DFT results

crystal & space group & system & theory & remark & substitution energy [eV] \\
\hline
YScCS & R3m & Zr substitutional on Y, site fraction 1/13 & DFT-r2SCAN & - & -0.43 \\
Y5Si3 & P63/mcm & Ba substituting for Y (15-fold site), 1 in 20 & AM05 & doubtful: it includes the strain energy of another functional's geometry & 1.78 \\
SrAg₂GaSn & I4mm & Zn substitutional on Ag, site fraction 1/10 & DFT-PBEsol & - & -0.06 \\
Zr3GeO8 & Fmm2 & P substituting for O (3-fold site), 1 in 16 & DFT-r2SCAN & - & 8.16 \\
CaPtAl & P4/nmm & Sr substituting for Ca, 1 in 8 & PET-OMat-S (machine-learned potential) & - & 0.29 \\
CoPdP & P4/nmm & Rh substitutional on Co, site fraction 1/8 & AM05 & doubtful: it includes the strain energy of another functional's geometry & 0.27 \\
disilver trioxide & Fdd2 & Hf substitutional on Ag, site fraction 1/12 & DFT-HSE06 & - & -10.40 \\
Cs2LaLuS4 & P-3m1 & Hf substituting for La, 1 in 4 & DFT-HSE06 & - & 2.22 \\
ordered Mg₀.₁₂₅Cd₀.₅Hg₀.₃₇₅S & P3m1 & Al substitutional on Hg (site 3 of 3), site fraction 1/9 & DFT-r2SCAN & - & -1.76 \\
Cr₇Se₈ & C2/m & Te substitutional on Se (site 1 of 3), site fraction 1/16 & DFT-r2SCAN & doubtful: it includes the strain energy of another functional's geometry & 1.22 \\
Ca₂BiSbO₆ & R3 & Sn substitutional on Bi, site fraction 1/4 & DFT-PBEsol & - & 0.11 \\
Ruddlesden-Popper Ba₂ZrO₄ & - & Ge substitutional on O (next to 1 Zr), site fraction 1/20 & MACE-MPA-0+D3(BJ) (machine-learned potential) & - & 7.12 \\
BaSi2 & P6/mmm & Rb substituting for Ba, 1 in 12 & DFT-PBEsol & - & 1.79 \\
zinc-blende indium(III) arsenide & - & Ca substitutional on In, site fraction 1/16 & DFT-r2SCAN & doubtful & -0.21 \\
Ba3SrPt & R-3m & Ca substituting for Sr, 1 in 7 & DFT-HSE06 & - & 0.06 \\
MgZn₅Te₆ & P3m1 & Sb substitutional on Te (site 5 of 6), site fraction 1/18 & rSCAN & doubtful: it includes the strain energy of another functional's geometry & 1.71 \\
MgTl2SnTe4 & I-42m & Al substituting for Sn, 1 in 4 & DFT-PBEsol & - & -0.30 \\
ZrTaMo₂S₈ & P6̄m2 & Se substitutional on S (site 1 of 4), site fraction 1/32 & vdW-DF-C09 & doubtful: it includes the strain energy of another functional's geometry & 0.88 \\
rhombohedral antimony & - & substitutional Al atom, site fraction 1/32 & MACE-MPA-0 (machine-learned potential) & - & 0.47 \\
Ti₃AlN₂ MAX phase & - & Mn substitutional on Ti (6-fold site), site fraction 1/24 & r2SCAN+rVV10 & - & 3.17 \\
Ta2Mo3S5Se5 & P1 & Sb substituting for Mo (next to 4 S and 2 Se), 1 in 6 & r2SCAN+rVV10 & - & 4.32 \\
Pd₅Cu₂Sb & Fmmm & Ga substitutional on Sb, site fraction 1/4 & DFT-HSE06 & - & -0.01 \\
double perovskite Ca₂AlTaO₆ & - & F substitutional on O (site 1 of 3), site fraction 1/24 & r2SCAN+D3(BJ) & - & 1.54 \\
La4Ga2Al & R-3m & Cu substituting for Ga, 1 in 8 & r2SCAN+rVV10 & - & 1.06 \\
Mg₂Pb₅S₅Se₂ & Cm & P substitutional on S (site 5 of 5), site fraction 1/15 & DFT-r2SCAN & - & 2.29 \\
α-tungsten diphosphide & - & S substitutional on P (8-fold site), site fraction 1/24 & DFT-PBEsol & - & 0.56 \\
In₄Ga₃As₇ & Cm & Al substitutional on In (site 3 of 4), site fraction 1/12 & DFT-HSE06 & - & -0.55 \\
Hf₃S₃Se₂Te & P3m1 & Br substitutional on Te, site fraction 1/4 & r2SCAN+D3(BJ) & - & -0.88 \\
YCuSnS₃ & Ama2 & Mg substitutional on Cu, site fraction 1/6 & SevenNet-l3i5 (machine-learned potential) & - & -1.33 \\
chalcopyrite-type CuPN₂ & - & Cl substitutional on N, site fraction 1/16 & DFT-r2SCAN & - & 4.89 \\
Y₂V₂O₇ & Fd3̄m & In substitutional on vanadium, site fraction 1/8 & DFT (LDA) & doubtful: it includes the strain energy of another functional's geometry & 2.96 \\
KNa₂SbCl₆ & R3 & Rb substitutional on Na (site 1 of 2), site fraction 1/8 & MACE-MPA-0 (machine-learned potential) & - & -0.11 \\